{"formula": "copper", "sg": "Fm-3m, No. 225", "case": "H_i–P_Cu defect pair, 108 atoms in the defect-free supercell", "xc": "RPBE on rescaled r2SCAN geometries", "remark": "not checked against measurements", "binding energy (most stable structure identified, positive for attraction and negative for repulsion) [eV]": 0.005}